Computed values

HSE06 run on Mo2TaB2 (#127) (remark: doubtful: it includes the strain energy of another functional's geometry) finished: formation energy = -0.53 eV per atom
EAM (force field) run on PtPd3Ag2 (P21/m) finished: shear modulus (Hill average) = 47.39 GPa, Young's modulus (Hill average) = 130.2 GPa, Poisson's ratio (Hill average) = 0.373, longitudinal speed of sound in a polycrystal = 4.205 km/s, transverse speed of sound in a polycrystal = 1.889 km/s, elastic Debye temperature = 256.0 K
MACE-MPA-0 (machine-learned potential) run on AlCu3Ag4 (#156), gallium-for-aluminum substitution, 1 of 4 replaced finished: substitution energy = 0.08 eV
HSEsol run on Cr4ZnGaS8 (I-4m2), neutral Cr vacancy, 28-atom cell finished: net spin moment of the cell = 20 μB, largest spin moment on one atom = 2.971 μB
sX-LDA run on Sn2Pb2SeTe3 (#8) finished: median energy of the optical transitions = 1.842 eV
PET-MAD-S 1.6 (machine-learned potential) run on ZrTi3Ge2 (I4mm) finished: volume = 17.3 Å³ per atom
r2SCAN run on PtSnO4 (#10), vanadium-for-tin substitution, 1 of 4 replaced finished: lattice constant a = 4.594 Å, lattice constant b = 3.164 Å, lattice constant c = 4.627 Å, mean distance from the doped site to its 6 nearest neighbours = 1.956 Å, change in volume per atom = -2.437 %
r2SCAN+SOC run on Al6PtRh5 (#12), cadmium-for-aluminum substitution (next to 6 Al, 2 Pt and 6 Rh), 1 of 18 replaced finished: substitution energy = 1.96 eV